According to r2SCAN+rVV10, the reaction Si-O + H2O → Si-OH + H-O of one molecule with one Si-O bond in SiO₂ (amorphous, low density) (in the product state after cleavage of one typical Si–O bond (length 1.63 Å, Si–O–Si angle 136°, Si center bound to 4 O, departing O to 2 Si)) (remark: the glass is a bond-switching model) has an interatomic distance from the attacked Si center to the leaving-group O of 3.60 Å, a Si–O_mol distance at the attacked Si of 1.63 Å, an O–H distance (O from the molecule, H the transferred atom) of 1.63 Å and an interatomic distance between the departing O and the migrating H of 0.98 Å.
At the HSE06 on r2SCAN geometries level, a Zn atom (bonded to 4 O; 3.11 Å from the defect) at an O vacancy holding one H (charge -1; as H on metal; the missing O was bonded to 1 In and 2 Ga; nearest metals Ga at 1.9 Å, In at 2.0 Å, Ga at 2.7 Å, Zn at 3.1 Å and Zn at 3.3 Å) in amorphous In-Ga-Zn oxide (In:Ga:Zn = 2:1:1) (remark: such values missed their lab check; a learned potential made the glass; it may ionize in a larger cell; metals trap two of the electrons, and in HSE06 such forms are almost never as stable as charge +1) shows a zinc-67 quadrupolar coupling C_Q of 28.9 MHz.
According to r2SCAN meta-GGA, zinc blende GaN co-doped with 16.7% Ca and 16.7% Ge on the cation sites (cell and ions relaxed to zero stress, single Ga₃₂Ca₈Ge₈N₄₈ SQS cell) (remark: not checked against measurements) has an a-axis length of 4.610 Å.
At the rev-vdW-DF2 level, the reaction SiCl3N(C(CH3)(NCH3))(CH3)* → SiCl2N(C(CH3)(NCH3))(CH3)* + Cl* on Co/Si-terminated CoSi(100) (remark: this method missed its lab check; a lower, chelated state may have been missed; DFT didn't follow the whole path) shows an ETS − EIS, with the adsorbed reactant as initial state of 0.20 eV.
According to HSE06 hybrid DFT, V_O with added N near the a-SiO₂/a-InGaZnO₄ interface (model 2) (5.7 Å into the a-SiO₂ from interface 1) (remark: one site in one model) has a net spin polarization N↑ − N↓ in charge state -1 of 0.00 μ_B, a nearest-neighbor distance of the N atom, to Si, charge state -1 of 1.602 Å and a Q(N) from IAO analysis, charge state -1 of -1.26 e.
According to transition-state theory on r2SCAN+rVV10, one HCl molecule in amorphous Si₄₀O₄₀N₁₈C₁₀H₁₄ cell representing SiOCN with 11 at.% H (at the migration bottleneck of one glass model, centred 1.96 Å from the nearest atom before gas insertion, tightest contact 2.07 Å from guest H to host O) (remark: not checked against measurements; the glass is a bond-switching model; for the intact gas, which may also react with the glass; uncertain by an order of magnitude or more; a real film may be far more permeable) has a log10 P at 200 °C for that cell (dilute-gas permeability P in mol/(m·s·Pa)) of -17.2 and a log10 P at 400 °C for that cell (dilute-gas permeability P in mol/(m·s·Pa)) of -16.5.
At the HSE06-D3(BJ)//r2SCAN+rVV10 level, the ligand transfer F* + Hacac → acac* + HF, which hands acac to a top Al atom (originally bonded to 3 O and 3 F) on fluorinated α-Al₂O₃(0001) with 15.3×10¹⁴ F/cm² (1.37 nm² supercell) (remark: not checked against measurements) shows an adsorption energy of the reactant in the initial state, negative when bound of -0.51 eV and a ΔE_rxn (separated reactants → separated products, lowest-energy surface configuration found) of 1.41 eV.
At the DFT-LDA level, zb-GaN:Lu with Lu on 41.7% of cation sites (cell and ions relaxed to zero stress, single Ga₂₈Lu₂₀N₄₈ SQS cell) (remark: not checked against measurements) shows an a-axis length of 4.695 Å.
At the scalar-relativistic LDA level, the isolated neutral Si–Ag diatomic system (different orbitals for different spins, lowest state found) (remark: unlike r2SCAN's) shows a number of unpaired electrons (nα − nβ) at r = 1.3 Å of 1, a number of unpaired electrons (nα − nβ) at r = 1.4 Å of 1 and a number of unpaired electrons (nα − nβ) at r = 1.5 Å of 1.
According to HSE06 hybrid DFT, O vacancy near the amorphous HfO₂/amorphous Al₂O₃ interface (a-Al₂O₃ side, 0.3 Å from interface 2, local coordination 1 Al + 2 Hf) (remark: one site in one model; a metastable level; this method missed its lab check) has an Et − Ev (+1/0), a-HfO₂ of 3.32 eV, an energy from the +1/0 transition level up to the amorphous HfO₂ CBM of 2.23 eV, an Et − Ev (+1/0), a-Al₂O₃ of 3.09 eV and an energy from the +1/0 transition level up to the amorphous Al₂O₃ CBM of 2.35 eV.
According to ωB97M-V/SMD//B3LYP-D4, the solution-phase reaction HF + GeH₃(GeH₃) → GeH₃F + GeH₄ (solvent: water) (un-ionized molecules at 1 M in pure water, without explicit solvation) (remark: checked against only a few measurements; the continuum hydrates HF too weakly) has a G(products) − G(reactants) at 25 °C of -28.0 kJ/mol and an Eel(products) − Eel(reactants) of -20.4 kJ/mol.
According to DFT (PBEsol), randomly placed Si vacancies in NbSi2 (space group P6222) (12.2 per 100 lattice sites, or 18% of the Si sites) (remark: many defects may have changed form on relaxing; not fully relaxed) has a typical spacing from one niobium atom to the closest other niobium atom of 3.13 Å, a typical distance d(Nb–Si) to the closest Si atom of 2.57 Å and a typical spacing from one silicon atom to the closest other silicon atom of 2.52 Å.
According to transition-state theory on optB88-vdW//r2SCAN+rVV10, the reaction N-H* + HfCl4 → N-HfCl3* + HCl at a full inhibitor layer of CF3COOH (bound by CF3COOH + NH2* → C2O2F3* + NH3; 3.4 per nm²) on amorphous Si3N4 with 4.3 NH2 and 4.3 NH per nm² (1.16 nm² cell, gas at 10 Pa) (remark: not checked against measurements; from a constrained structure, not a true saddle; its edge-sharing tetrahedra may be unusually reactive; one patch of a glass that a learned potential made; the slab has a lower form; with estimated vibrations) has a log10 of the net rate per site in s⁻¹ at 150 °C, ignoring competing reactions of -5.5, a log10 of the net rate per site in s⁻¹ at 250 °C, ignoring competing reactions of -4.8 and a log10 of the net rate per site in s⁻¹ at 350 °C, ignoring competing reactions of -4.3.
At the scalar-relativistic Hartree-Fock level, the isolated neutral Al–In diatomic system (pair energy minus the sum of the isolated-atom energies, lowest state found) (remark: not checked against measurements) shows an interaction energy at a separation of 1.1 Å of 70.36 eV, an interaction energy at a separation of 1.2 Å of 46.72 eV, an interaction energy at a separation of 1.3 Å of 31.87 eV, an interaction energy at a separation of 1.4 Å of 22.16 eV, an interaction energy at a separation of 1.5 Å of 15.55 eV and an interaction energy at a separation of 1.6 Å of 10.90 eV.
At the r2SCAN meta-GGA level, Ce-doped t-ZrO₂ (P42/nmc, 9.38% Ce on cation sites) (cell and ions relaxed to zero stress, single Zr₂₉Ce₃O₆₄ SQS cell) (remark: not checked against measurements) shows a mean electronic dielectric constant of 5.27.
According to r2SCAN+rVV10, atomic Cl adsorbed on fluorinated bixbyite In2O3(111), with 3.4 bridging F per nm² (coverage 0.56 per nm²) (remark: the gap nearly closes, so it's sensitive to the cell and method) has an E_def,surf of 1.31 eV, an interaction energy of the deformed adsorbate and surface of -2.74 eV, a non-local dispersion part of the adsorption energy of -0.17 eV, a change in zero-point energy upon adsorption of 0.03 eV and a maximum harmonic frequency of the adsorbate of 202 cm⁻¹.
According to rev-vdW-DF2, the reaction Mo((CH3)3CN)(N(CH3)2)2* → Mo(N(CH3)2)2* + (CH3)3CN* on Si-terminated Mo3Si(110) (remark: this method puts whole depositions too far uphill) has a reaction energy at infinite separation of the adsorbed species of -0.66 eV.
At the HSE06 hybrid DFT level, vacant O site in amorphous In–Ga–Zn oxide (In:Ga:Zn = 5:1:3) (realization no. 6 of the 168-atom cell) (remark: a learned potential made the glass; not checked against measurements; the RPA puts such levels lower in energy) shows a (+2/0) charge transition level below the conduction band minimum, between the most stable site of each charge state of -0.62 eV.
According to HSE06 on r2SCAN geometries, a Ga atom (with a share of the trapped electrons; neighbours O at 1.86, 1.90 and 1.93 Å; nearest metal Ga at 2.80 Å; 1.54 Å from the defect) at an O vacancy (charge 0; the missing O was bonded to 2 Ga and 2 Zn; nearest metals Ga at 1.5 Å, Ga at 1.7 Å, Zn at 2.5 Å, Zn at 2.6 Å and Ga at 3.3 Å) in amorphous Ga-Zn oxide (Ga:Zn = 5:1) (remark: such values missed their lab check; a learned potential made the glass; the sign means little, as η is near 1) has a ⁷¹Ga quadrupolar coupling constant C_Q of -12.1 MHz and a quadrupolar asymmetry parameter ηQ of 0.88.
At the rev-vdW-DF2//r2SCAN+rVV10 level, an inhibitor layer of trichloro(propyl)silane (bound by Si(nPr)Cl3 → SiC3H7Cl2* + Cl*) on bare TiN(100) (1.78 nm² cell) (remark: r2SCAN+rVV10 missed its lab check on layers' densities and losses; its electronic state is in doubt) shows a full-layer coverage, until sites run out or further molecules gain over 0.6 eV less than the first of 1.7 molecules per nm².
According to PBE0-D3(BJ)//ωB97X-D3(BJ), gaseous TaI2 (name: tantalum diiodide) (remark: not checked against measurements; a ground state's spin is unsure; probably a little low, as the bonds to iodine come out too short) has a vertical electron affinity of 1.57 eV and an anion vertical detachment energy of 1.67 eV.
At the DD-PBE0 on r2SCAN geometries level, an interstitial Bi in OSG (SiCOH) (a quarter of bridging linkages CH₂) (energetically preferred site of each cell, arithmetic mean over cells) (remark: not checked against measurements; the glass is a bond-switching model) shows a (3+/2+) thermodynamic transition level above the valence band edge of 1.14 eV, a (2+/1+) thermodynamic transition level above the valence band edge of 2.28 eV, a (1+/0) thermodynamic transition level above the valence band edge of 3.73 eV and a (0/1-) thermodynamic transition level above the valence band edge of 6.34 eV.
According to HSE06 on r2SCAN geometries, an O atom (bonded to 1 In and 3 Zn at 2.01 to 2.33 Å) in a-InGaZnO (In:Ga:Zn = 1:3:6) (quenched, defect-free, sample ID 4) (remark: such values missed their lab check; a learned potential made the glass) has a ¹⁷O C_Q of 4.72 MHz.
According to HSE06 hybrid DFT, O vacancy near the amorphous Al₂O₃/amorphous InGa₃Zn₂O₈ interface (0.7 Å into the amorphous Al2O3 from interface 1, total charge 0, reaction: the O vacancy + H2 → 2 H on its cations) (remark: one path at one site in one model; the reactants have a lower arrangement; not checked against measurements) has an activation energy of the forward reaction of 0.37 eV and a ΔE = E_final − E_initial of -1.76 eV.
According to RPBE//rev-vdW-DF2, the reaction Hf(N(CH3)2)* → Hf* + N(CH3)2* on Si-terminated HfSi(210) (axes b < c < a) has an ETS − EIS, with the adsorbed reactant as initial state of 1.38 eV.
According to ωB97M(2) with measured sublimation enthalpies, the reaction MoF6(g) + 3 H2O(g) → Mo(s) + 3/2 O2(g) + 6 HF(g) (remark: the same calculation in ωB97M-V missed its lab check) has a ΔH(298 K) of reaction of 7.16 eV.
At the PBEsol on rescaled r2SCAN geometries level, a freestanding 1.82 nm (110) film of nickel monoaluminide (space group Pm-3m) (slab of 9 atomic layers, ordered O adlayer (8.6 atoms/nm²) on the top surface, 300 K, transport along [1-10]) (remark: not checked against measurements) shows a Sharvin conductance per unit width of 13.9 G₀/nm, an area-normalized ballistic conductance of 0.593 ×10¹⁵ S/m², a ballistic conductance per unit area relative to bulk of 0.575, a σ/σ_bulk (same constant τ) of 0.397 and a G_bal/G_bal,clean along the same crystal direction of 0.655.
According to PBE0-D3(BJ)//ωB97X-D3(BJ), the gas-phase dissociative ionization e⁻ + GaF3(PMe3) → GaF2(PMe3) + F⁺ + 2 e⁻ (remark: not checked against measurements) has a thermodynamic threshold energy at 0 K of 22.92 eV.
At the ωB97M-V//r2SCAN+rVV10 level, the reaction O-H* + Hf(NMe2)4 → O-Hf(NMe2)3* + HNMe2 (Hf(NMe2)4 = tetrakis(dimethylamido)hafnium) at a full inhibitor layer of methoxytrimethylsilane (bound by SiMe3(OMe) + H* → SiC3H9* + CH4O; 2.5 per nm²), less one molecule per cell, on amorphous HfO₂ film surface with an areal OH density of 6.7/nm² (surface cell area 1.19 nm²) (remark: not checked against measurements; one patch of a glass that a learned potential made) shows an energy change of reaction from isolated reactants to adsorbed products of -2.07 eV and a reaction energy from the separated reactants to the separated products of -1.66 eV.
According to DFT (PBEsol), the band of the antisymmetric Si-H stretch of SiH2 bonded to Cl and Si (one mode per cell) at the reacting site after the step SiH2Cl2(g) → SiH2Cl* + Cl* (at two bonded surface atoms (bare Si and bare Si)) on otherwise H-passivated (110) surface of Si (1.3 nm² surface cell) (remark: the product may have lower forms) has a mean bond length ⟨r⟩ of the stretching bonds of 1.497 Å.
At the HSE06 hybrid DFT level, a substitutional fluorine impurity (F_O) in low-density (5.53 g cm⁻³) amorphous InGaZnO₄ (per-site values, averaged) (remark: a learned potential made the glass; not checked against measurements; some of its traps are shallow in r2SCAN, and may ionise in a larger cell) shows a (1+/1-) thermodynamic transition level below the conduction band edge of -0.50 eV.
According to r2SCAN + dilute-defect thermodynamics, a missing Zr atom in zirconium disilicide (space group Cmcm) (remark: not checked against measurements) has a low-T effective defect formation energy, E_f^eff, for the on-stoichiometry crystal of 1.04 eV.